Calculated properties

the reaction SiHBrI₂(g) + e⁻ → SiHI₂⁻(g) + Br(g) was studied in r²SCAN-D4//ωB97X-D3(BJ) (remark: not checked against measurements), where its thermochemical reaction threshold ΔE(0 K) equals 1.06 eV. An In atom (bonded to 6 O; to 5 O without the defect; 3.05 Å from the defect) at interstitial H (charge -1; as a hydroxyl; nearest metals In at 2.6 Å, In at 2.8 Å, In at 2.9 Å, Ga at 3.0 Å and In at 3.1 Å) in In-Ga-Zn oxide (amorphous, 2:2:1 metal atomic ratio) was studied in r²SCAN (remark: not checked against measurements; a learned potential made the glass; the structure isn't a minimum in HSE06; metals trap two of the electrons, and in HSE06 such forms are almost never as stable as charge +1; includes a lasting rearrangement of the glass; without the cell's charged background, about 0.2 eV higher per unit of positive charge; with the core hole its sign may differ), where its initial-state In 1s core-level shift (CLS) from the mean In binding energy in the defect-free film equals 0.24 eV and its change in the atom's initial-state In 1s binding energy on introducing the defect equals -0.03 eV. MgCp2 adsorbed on Si(110), with one H on each top Si atom (coverage 0.80 per nm², intact) was studied in r²SCAN+rVV10, where its surface deformation energy equals 0.01 eV, its adsorbate deformation energy equals 0.00 eV, its interaction energy between the deformed adsorbate and the deformed surface equals -0.41 eV and its non-local dispersion part of the adsorption energy equals -0.27 eV. the gas-phase reaction Al(CH3CH(CH2)CH3)Cl2 → Al(CH3)Cl2 + CH3CHCH2 was studied in PBE0-D3(BJ), where its imaginary-mode wavenumber at the first-order saddle point, sign dropped equals 453 cm⁻¹, its dTS(C–C) of the breaking bond equals 2.154 Å, its breaking Al-C bond distance at the TS equals 1.987 Å and its TS Al···C distance (bond formation) equals 2.088 Å.